Relaxed structures from a DFT study of the Pd adatom on Si-terminated MnP-type PdSi(001)

They can include metastable forms and reference structures, such as a clean host or a free molecule. Learned potentials proposed many of the starting structures, and made any amorphous part.

A slab (Pd73Si84), relaxed in r2SCAN with the first 72 atoms held:
157
Lattice="10.3501 -11.1664 0 10.3501 11.1664 0 0 0 24" pbc="T T F"
Si 7.763 -6.566 6.5
Si 11.213 -6.566 6.5
Si 4.313 -0.982 6.5
Si 7.763 -0.982 6.5
Si 11.213 -0.982 6.5
Si 14.663 -0.982 6.5
Si 18.113 -0.982 6.5
Si 4.313 4.601 6.5
Si 7.763 4.601 6.5
Si 11.213 4.601 6.5
Si 14.663 4.601 6.5
Si 11.213 10.184 6.5
Pd 9.488 -8.358 7.228
Pd 12.938 -8.358 7.228
Pd 2.587 -2.775 7.228
Pd 6.038 -2.775 7.228
Pd 9.488 -2.775 7.228
Pd 12.938 -2.775 7.228
Pd 16.388 -2.775 7.228
Pd 6.038 2.808 7.228
Pd 9.488 2.808 7.228
Pd 12.938 2.808 7.228
Pd 16.388 2.808 7.228
Pd 9.488 8.391 7.228
Pd 6.038 -5.567 7.951
Pd 9.488 -5.567 7.951
Pd 12.938 -5.567 7.951
Pd 2.587 0.016 7.951
Pd 6.038 0.016 7.951
Pd 9.488 0.016 7.951
Pd 12.938 0.017 7.951
Pd 16.388 0.017 7.951
Pd 19.838 0.017 7.951
Pd 6.038 5.6 7.951
Pd 9.488 5.6 7.951
Pd 12.938 5.6 7.951
Si 11.213 -9.357 8.679
Si 4.313 -3.774 8.679
Si 7.763 -3.774 8.679
Si 11.213 -3.774 8.679
Si 14.663 -3.774 8.679
Si 4.313 1.809 8.679
Si 7.763 1.809 8.679
Si 11.213 1.809 8.679
Si 14.663 1.809 8.679
Si 18.113 1.809 8.679
Si 7.763 7.393 8.679
Si 11.213 7.393 8.679
Si 9.488 -7.393 9.565
Si 12.938 -7.393 9.565
Si 2.587 -1.809 9.565
Si 6.038 -1.809 9.565
Si 9.488 -1.809 9.565
Si 12.938 -1.809 9.565
Si 16.388 -1.809 9.565
Si 6.038 3.774 9.565
Si 9.488 3.774 9.565
Si 12.938 3.774 9.565
Si 16.388 3.774 9.565
Si 9.488 9.357 9.565
Pd 7.763 -5.6 10.294
Pd 11.213 -5.6 10.294
Pd 14.663 -5.6 10.294
Pd 0.863 -0.016 10.294
Pd 4.313 -0.017 10.294
Pd 7.763 -0.016 10.294
Pd 11.213 -0.017 10.294
Pd 14.663 -0.017 10.294
Pd 18.113 -0.017 10.294
Pd 7.763 5.567 10.294
Pd 11.213 5.567 10.294
Pd 14.663 5.567 10.294
Pd 11.178 2.768 10.946
Pd 11.198 8.341 10.948
Pd 7.788 -8.395 10.961
Pd 11.257 -8.386 10.968
Pd 4.265 -2.802 11.008
Pd 7.758 -2.787 10.997
Pd 11.191 -2.821 10.979
Pd 14.703 -2.786 10.951
Pd 14.662 2.741 10.951
Pd 4.329 2.761 10.984
Pd 7.702 2.764 10.993
Pd 7.803 8.373 10.994
Si 9.487 -10.14 11.738
Si 12.956 -4.621 11.726
Si 16.396 -4.553 11.732
Si 6.039 -4.647 11.77
Si 9.473 -4.597 11.785
Si 2.572 0.938 11.846
Si 9.496 0.944 11.793
Si 12.928 0.933 11.754
Si 16.401 0.929 11.772
Si 6.025 0.98 11.776
Si 9.469 6.472 11.81
Si 12.942 6.497 11.78
Si 14.709 4.474 12.616
Si 11.095 10.188 12.598
Si 7.794 -6.597 12.683
Si 11.325 -6.539 12.703
Si 11.249 -1.066 12.656
Si 4.017 -1.011 12.717
Si 18.213 -1.007 12.726
Si 14.678 -0.922 12.719
Si 4.381 4.592 12.676
Si 7.59 4.564 12.712
Si 11.13 4.561 12.721
Si 7.882 -0.957 12.804
Pd 9.588 -8.216 13.212
Pd 13.027 -2.724 13.155
Pd 16.412 -2.627 13.228
Pd 12.861 2.81 13.189
Pd 16.43 2.815 13.205
Pd 9.419 2.904 13.2
Pd 13.025 -8.258 13.276
Pd 6.017 -2.83 13.264
Pd 9.666 8.343 13.304
Pd 12.763 8.31 13.316
Pd 9.405 -2.834 13.386
Pd 5.966 2.794 13.413
Pd 5.872 -0.071 13.935
Pd 5.936 5.819 14.014
Pd 13.079 -5.387 14.144
Pd 9.791 0.069 14.111
Pd 19.795 0.226 14.134
Pd 13.053 5.427 14.112
Pd 6.022 -5.692 14.172
Pd 9.546 -5.548 14.164
Pd 12.883 0.039 14.153
Pd 16.463 0.048 14.159
Pd 9.217 5.636 14.233
Pd 2.048 0.139 14.291
Si 4.314 -4.012 14.732
Si 11.252 -3.717 14.713
Si 7.629 -3.877 14.823
Si 14.588 1.803 14.89
Si 18.252 1.954 14.942
Si 14.607 -3.557 15.009
Si 10.934 2.024 15.027
Si 11.255 6.733 15.002
Si 8.013 7.681 14.996
Si 11.529 -8.958 15.118
Pd 3.993 -1.737 15.377
Si 4.051 0.676 15.403
Si 7.876 -0.106 15.535
Si 7.194 2.15 15.531
Si 9.096 3.562 15.535
Si 9.608 -7.646 15.599
Si 13.255 -7.25 15.611
Si 16.468 -2.15 15.612
Si 12.744 -2.058 15.552
Si 12.844 3.342 15.566
Si 16.365 3.284 15.586
Si 9.697 9.516 15.572
Si 4.939 2.75 15.711
Si 11.95 8.847 15.694
Si 6.415 -1.978 15.751

A slab (Pd73Si84), relaxed in r2SCAN with the first 72 atoms held:
157
Lattice="10.3501 -11.1664 0 10.3501 11.1664 0 0 0 24" pbc="T T F"
Si 7.763 -6.566 6.5
Si 11.213 -6.566 6.5
Si 4.313 -0.982 6.5
Si 7.763 -0.982 6.5
Si 11.213 -0.982 6.5
Si 14.663 -0.982 6.5
Si 18.113 -0.982 6.5
Si 4.313 4.601 6.5
Si 7.763 4.601 6.5
Si 11.213 4.601 6.5
Si 14.663 4.601 6.5
Si 11.213 10.184 6.5
Pd 9.488 -8.358 7.228
Pd 12.938 -8.358 7.228
Pd 2.587 -2.775 7.228
Pd 6.038 -2.775 7.228
Pd 9.488 -2.775 7.228
Pd 12.938 -2.775 7.228
Pd 16.388 -2.775 7.228
Pd 6.038 2.808 7.228
Pd 9.488 2.808 7.228
Pd 12.938 2.808 7.228
Pd 16.388 2.808 7.228
Pd 9.488 8.391 7.228
Pd 6.038 -5.567 7.951
Pd 9.488 -5.567 7.951
Pd 12.938 -5.567 7.951
Pd 2.587 0.016 7.951
Pd 6.038 0.016 7.951
Pd 9.488 0.016 7.951
Pd 12.938 0.017 7.951
Pd 16.388 0.017 7.951
Pd 19.838 0.017 7.951
Pd 6.038 5.6 7.951
Pd 9.488 5.6 7.951
Pd 12.938 5.6 7.951
Si 11.213 -9.357 8.679
Si 4.313 -3.774 8.679
Si 7.763 -3.774 8.679
Si 11.213 -3.774 8.679
Si 14.663 -3.774 8.679
Si 4.313 1.809 8.679
Si 7.763 1.809 8.679
Si 11.213 1.809 8.679
Si 14.663 1.809 8.679
Si 18.113 1.809 8.679
Si 7.763 7.393 8.679
Si 11.213 7.393 8.679
Si 9.488 -7.393 9.565
Si 12.938 -7.393 9.565
Si 2.587 -1.809 9.565
Si 6.038 -1.809 9.565
Si 9.488 -1.809 9.565
Si 12.938 -1.809 9.565
Si 16.388 -1.809 9.565
Si 6.038 3.774 9.565
Si 9.488 3.774 9.565
Si 12.938 3.774 9.565
Si 16.388 3.774 9.565
Si 9.488 9.357 9.565
Pd 7.763 -5.6 10.294
Pd 11.213 -5.6 10.294
Pd 14.663 -5.6 10.294
Pd 0.863 -0.016 10.294
Pd 4.313 -0.017 10.294
Pd 7.763 -0.016 10.294
Pd 11.213 -0.017 10.294
Pd 14.663 -0.017 10.294
Pd 18.113 -0.017 10.294
Pd 7.763 5.567 10.294
Pd 11.213 5.567 10.294
Pd 14.663 5.567 10.294
Pd 4.337 -2.815 10.932
Pd 7.751 -2.801 10.928
Pd 11.218 2.783 10.925
Pd 18.116 2.781 10.946
Pd 11.2 8.315 10.943
Pd 11.206 -8.396 11.016
Pd 11.248 -2.812 10.988
Pd 14.64 -2.8 10.991
Pd 18.072 -2.807 10.979
Pd 4.304 2.781 10.983
Pd 7.729 2.76 10.991
Pd 14.713 2.778 10.993
Si 6.035 -4.599 11.744
Si 9.491 -4.62 11.741
Si 12.926 0.993 11.739
Si 9.484 -10.206 11.753
Si 12.961 -4.57 11.808
Si 16.379 -4.612 11.765
Si 2.589 0.924 11.797
Si 9.519 0.929 11.754
Si 16.376 0.949 11.82
Si 6.02 0.978 11.801
Si 9.48 6.506 11.783
Si 12.95 6.482 11.771
Si 11.223 10.074 12.569
Si 11.064 -6.657 12.669
Si 7.799 -6.471 12.685
Si 4.283 -1.033 12.686
Si 18.07 -0.976 12.682
Si 7.805 -0.948 12.676
Si 14.562 -0.927 12.726
Si 7.708 4.416 12.732
Si 14.784 4.506 12.72
Si 11.237 4.653 12.714
Si 14.614 -6.534 12.755
Si 11.317 -1.163 12.802
Pd 2.616 -2.791 13.159
Pd 6.064 -2.678 13.18
Pd 9.409 -2.707 13.166
Pd 16.32 -2.69 13.248
Pd 9.603 2.816 13.184
Pd 12.877 2.924 13.171
Pd 9.478 8.393 13.225
Pd 9.337 -8.39 13.316
Pd 2.685 2.753 13.327
Pd 16.622 2.872 13.299
Pd 5.851 2.725 13.419
Pd 13.119 -2.781 13.478
Pd 12.641 -5.556 14.017
Pd 12.801 0.194 14.025
Pd 5.995 -5.366 14.15
Pd 9.536 -5.412 14.125
Pd 19.943 -0.048 14.074
Pd 6.132 5.628 14.105
Pd 13.169 5.553 14.119
Pd 2.437 -0.191 14.183
Pd 6.06 -0.022 14.182
Pd 9.603 0.034 14.153
Pd 16.291 0.093 14.217
Pd 9.396 5.503 14.192
Si 11.252 -9.578 14.745
Si 7.752 1.795 14.67
Si 7.786 7.337 14.697
Si 11.239 -3.667 14.948
Si 4.17 1.4 14.908
Si 4.214 -3.698 14.967
Si 7.815 -3.625 14.978
Si 18.208 1.394 15.006
Si 11.211 1.901 15.025
Si 15.21 2.079 15.206
Si 15.49 -3.605 15.35
Si 10.469 7.423 15.396
Pd 11.045 -7.428 15.48
Si 9.612 -2.051 15.55
Si 13.152 3.235 15.528
Si 12.538 8.699 15.488
Si 14.555 -5.972 15.556
Si 5.976 -2.166 15.551
Si 9.321 3.332 15.586
Si 16.722 3.931 15.62
Si 9.02 9.278 15.646
Si 16.963 -1.822 15.687
Si 8.668 -7.704 15.762
Si 3.022 3.188 15.904
Si 13.298 -4.029 16.074

A slab (Pd73Si84), relaxed in r2SCAN with the first 72 atoms held:
157
Lattice="10.3501 -11.1664 0 10.3501 11.1664 0 0 0 24" pbc="T T F"
Si 7.763 -6.566 6.5
Si 11.213 -6.566 6.5
Si 4.313 -0.982 6.5
Si 7.763 -0.982 6.5
Si 11.213 -0.982 6.5
Si 14.663 -0.982 6.5
Si 18.113 -0.982 6.5
Si 4.313 4.601 6.5
Si 7.763 4.601 6.5
Si 11.213 4.601 6.5
Si 14.663 4.601 6.5
Si 11.213 10.184 6.5
Pd 9.488 -8.358 7.228
Pd 12.938 -8.358 7.228
Pd 2.587 -2.775 7.228
Pd 6.038 -2.775 7.228
Pd 9.488 -2.775 7.228
Pd 12.938 -2.775 7.228
Pd 16.388 -2.775 7.228
Pd 6.038 2.808 7.228
Pd 9.488 2.808 7.228
Pd 12.938 2.808 7.228
Pd 16.388 2.808 7.228
Pd 9.488 8.391 7.228
Pd 6.038 -5.567 7.951
Pd 9.488 -5.567 7.951
Pd 12.938 -5.567 7.951
Pd 2.587 0.016 7.951
Pd 6.038 0.016 7.951
Pd 9.488 0.016 7.951
Pd 12.938 0.017 7.951
Pd 16.388 0.017 7.951
Pd 19.838 0.017 7.951
Pd 6.038 5.6 7.951
Pd 9.488 5.6 7.951
Pd 12.938 5.6 7.951
Si 11.213 -9.357 8.679
Si 4.313 -3.774 8.679
Si 7.763 -3.774 8.679
Si 11.213 -3.774 8.679
Si 14.663 -3.774 8.679
Si 4.313 1.809 8.679
Si 7.763 1.809 8.679
Si 11.213 1.809 8.679
Si 14.663 1.809 8.679
Si 18.113 1.809 8.679
Si 7.763 7.393 8.679
Si 11.213 7.393 8.679
Si 9.488 -7.393 9.565
Si 12.938 -7.393 9.565
Si 2.587 -1.809 9.565
Si 6.038 -1.809 9.565
Si 9.488 -1.809 9.565
Si 12.938 -1.809 9.565
Si 16.388 -1.809 9.565
Si 6.038 3.774 9.565
Si 9.488 3.774 9.565
Si 12.938 3.774 9.565
Si 16.388 3.774 9.565
Si 9.488 9.357 9.565
Pd 7.763 -5.6 10.294
Pd 11.213 -5.6 10.294
Pd 14.663 -5.6 10.294
Pd 0.863 -0.016 10.294
Pd 4.313 -0.017 10.294
Pd 7.763 -0.016 10.294
Pd 11.213 -0.017 10.294
Pd 14.663 -0.017 10.294
Pd 18.113 -0.017 10.294
Pd 7.763 5.567 10.294
Pd 11.213 5.567 10.294
Pd 14.663 5.567 10.294
Pd 14.684 -2.8 10.939
Pd 18.116 2.761 10.939
Pd 11.232 -8.384 10.956
Pd 4.28 -2.818 11.017
Pd 7.769 -2.798 10.972
Pd 11.194 -2.823 10.971
Pd 4.339 2.777 11.002
Pd 7.729 2.768 10.952
Pd 11.182 2.78 10.965
Pd 14.664 2.762 10.967
Pd 7.779 8.361 10.98
Pd 11.206 8.358 10.973
Si 9.494 -10.168 11.733
Si 12.946 -4.635 11.729
Si 6.04 -4.643 11.777
Si 9.479 -4.62 11.79
Si 16.394 -4.607 11.755
Si 9.495 0.931 11.775
Si 12.929 0.946 11.761
Si 16.386 0.934 11.775
Si 2.574 0.97 11.798
Si 6.043 0.969 11.764
Si 12.921 6.497 11.808
Si 9.509 6.551 11.822
Si 7.83 -6.595 12.636
Si 7.685 4.633 12.634
Si 11.238 -6.527 12.662
Si 4.151 -1.089 12.733
Si 11.248 -1.099 12.666
Si 18.094 -1.055 12.692
Si 14.639 -0.937 12.71
Si 14.687 4.494 12.691
Si 4.37 4.577 12.706
Si 11.183 10.24 12.691
Si 7.819 -0.95 12.777
Si 11.106 4.56 12.753
Pd 9.525 -8.252 13.174
Pd 13.032 -2.747 13.158
Pd 16.351 -2.709 13.22
Pd 12.887 2.815 13.217
Pd 16.462 2.821 13.211
Pd 9.361 2.856 13.193
Pd 12.918 -8.272 13.267
Pd 6.124 -2.796 13.256
Pd 6.159 2.824 13.346
Pd 12.792 8.343 13.318
Pd 9.595 8.472 13.293
Pd 9.367 -2.844 13.377
Pd 5.873 0.018 14.002
Pd 12.974 -5.46 14.118
Pd 9.736 0.027 14.067
Pd 16.376 0.007 14.142
Pd 19.615 0.131 14.078
Pd 12.932 5.44 14.134
Pd 9.253 5.576 14.148
Pd 6.016 5.688 14.121
Pd 6.129 -5.704 14.179
Pd 9.56 -5.565 14.201
Pd 12.825 0.046 14.173
Pd 2.422 0.196 14.259
Si 11.22 -3.717 14.717
Si 4.302 1.797 14.67
Si 4.495 -4.133 14.851
Si 7.695 -3.901 14.881
Si 14.653 1.806 14.893
Si 10.985 1.947 14.891
Si 7.941 7.545 14.912
Si 14.543 -3.655 15.02
Si 18.324 1.966 14.988
Pd 4.173 -1.863 15.288
Si 11.837 -9.031 15.429
Si 11.813 9.39 15.38
Si 9.812 -7.745 15.531
Si 12.713 -2.066 15.544
Si 9.219 3.559 15.538
Si 16.422 -2.253 15.597
Si 7.914 -0.035 15.624
Si 12.846 3.279 15.612
Si 16.422 3.294 15.597
Si 9.466 9.425 15.608
Si 13.433 -7.321 15.67
Si 6.524 -1.945 15.724
Si 7.245 2.212 15.673
Si 5.48 3.755 15.69
Si 12.701 7.253 15.798

A slab (Pd73Si84), relaxed in r2SCAN with the first 72 atoms held:
157
Lattice="10.3501 -11.1664 0 10.3501 11.1664 0 0 0 24" pbc="T T F"
Si 7.763 -6.566 6.5
Si 11.213 -6.566 6.5
Si 4.313 -0.982 6.5
Si 7.763 -0.982 6.5
Si 11.213 -0.982 6.5
Si 14.663 -0.982 6.5
Si 18.113 -0.982 6.5
Si 4.313 4.601 6.5
Si 7.763 4.601 6.5
Si 11.213 4.601 6.5
Si 14.663 4.601 6.5
Si 11.213 10.184 6.5
Pd 9.488 -8.358 7.228
Pd 12.938 -8.358 7.228
Pd 2.587 -2.775 7.228
Pd 6.038 -2.775 7.228
Pd 9.488 -2.775 7.228
Pd 12.938 -2.775 7.228
Pd 16.388 -2.775 7.228
Pd 6.038 2.808 7.228
Pd 9.488 2.808 7.228
Pd 12.938 2.808 7.228
Pd 16.388 2.808 7.228
Pd 9.488 8.391 7.228
Pd 6.038 -5.567 7.951
Pd 9.488 -5.567 7.951
Pd 12.938 -5.567 7.951
Pd 2.587 0.016 7.951
Pd 6.038 0.016 7.951
Pd 9.488 0.016 7.951
Pd 12.938 0.017 7.951
Pd 16.388 0.017 7.951
Pd 19.838 0.017 7.951
Pd 6.038 5.6 7.951
Pd 9.488 5.6 7.951
Pd 12.938 5.6 7.951
Si 11.213 -9.357 8.679
Si 4.313 -3.774 8.679
Si 7.763 -3.774 8.679
Si 11.213 -3.774 8.679
Si 14.663 -3.774 8.679
Si 4.313 1.809 8.679
Si 7.763 1.809 8.679
Si 11.213 1.809 8.679
Si 14.663 1.809 8.679
Si 18.113 1.809 8.679
Si 7.763 7.393 8.679
Si 11.213 7.393 8.679
Si 9.488 -7.393 9.565
Si 12.938 -7.393 9.565
Si 2.587 -1.809 9.565
Si 6.038 -1.809 9.565
Si 9.488 -1.809 9.565
Si 12.938 -1.809 9.565
Si 16.388 -1.809 9.565
Si 6.038 3.774 9.565
Si 9.488 3.774 9.565
Si 12.938 3.774 9.565
Si 16.388 3.774 9.565
Si 9.488 9.357 9.565
Pd 7.763 -5.6 10.294
Pd 11.213 -5.6 10.294
Pd 14.663 -5.6 10.294
Pd 0.863 -0.016 10.294
Pd 4.313 -0.017 10.294
Pd 7.763 -0.016 10.294
Pd 11.213 -0.017 10.294
Pd 14.663 -0.017 10.294
Pd 18.113 -0.017 10.294
Pd 7.763 5.567 10.294
Pd 11.213 5.567 10.294
Pd 14.663 5.567 10.294
Pd 7.769 -2.844 10.942
Pd 18.097 -2.805 10.896
Pd 18.09 2.769 10.941
Pd 11.259 -8.389 11.008
Pd 4.327 -2.812 10.989
Pd 11.199 -2.794 10.997
Pd 14.666 -2.802 10.981
Pd 4.319 2.78 10.977
Pd 7.762 2.775 11.014
Pd 11.184 2.776 10.979
Pd 14.661 2.762 10.953
Pd 11.211 8.357 10.985
Si 12.924 -4.551 11.738
Si 6.036 0.995 11.75
Si 6.036 6.513 11.743
Si 9.486 6.555 11.745
Si 9.494 -10.231 11.76
Si 6.045 -4.656 11.778
Si 9.504 -4.673 11.794
Si 12.94 0.943 11.78
Si 16.379 0.934 11.768
Si 2.591 0.961 11.791
Si 9.512 0.985 11.78
Si 12.924 6.546 11.788
Si 7.762 -1.046 12.532
Si 7.749 -6.574 12.665
Si 14.646 -6.529 12.694
Si 14.718 -1.058 12.706
Si 4.334 -1.001 12.687
Si 18.09 -0.907 12.688
Si 14.64 4.532 12.685
Si 7.733 4.565 12.698
Si 11.153 4.634 12.694
Si 11.18 10.1 12.683
Si 11.251 -6.682 12.787
Si 11.227 -0.958 12.809
Pd 9.376 -8.351 13.179
Pd 9.415 -2.789 13.25
Pd 16.537 -2.757 13.171
Pd 16.401 2.824 13.21
Pd 12.894 2.889 13.193
Pd 9.317 8.463 13.161
Pd 6.148 -2.813 13.275
Pd 2.623 -2.748 13.287
Pd 12.916 -2.745 13.335
Pd 2.738 2.784 13.373
Pd 5.938 2.821 13.351
Pd 9.539 2.861 13.363
Pd 12.937 -5.434 14.008
Pd 6.187 -0.037 13.995
Pd 9.267 0.011 14.042
Pd 6.001 -5.658 14.135
Pd 13.139 0.093 14.085
Pd 6.01 5.665 14.129
Pd 9.349 5.689 14.091
Pd 9.51 -5.601 14.175
Pd 2.482 0.005 14.158
Pd 19.929 -0.014 14.156
Pd 16.331 0.058 14.19
Pd 12.873 5.581 14.207
Si 11.198 -9.296 14.698
Si 4.35 -3.929 14.695
Si 14.723 -3.695 14.717
Si 11.157 -3.805 14.753
Si 4.298 1.619 14.795
Si 7.72 1.764 14.863
Si 14.554 1.948 14.906
Si 18.184 1.833 15.017
Si 7.769 7.494 14.997
Si 7.875 -3.567 15.164
Si 11.798 7.502 15.361
Si 12.66 3.468 15.506
Si 9.765 8.859 15.467
Si 9.651 -7.728 15.577
Si 16.264 -2.081 15.55
Si 11.251 -0.066 15.612
Si 16.383 3.367 15.583
Si 5.813 -2.183 15.675
Si 9.832 -2.075 15.677
Si 3.102 -2.032 15.706
Si 10.598 2.212 15.676
Si 6.514 3.809 15.703
Si 8.922 3.862 15.678
Pd 4.542 -0.248 16.261
Si 5.973 1.667 16.63
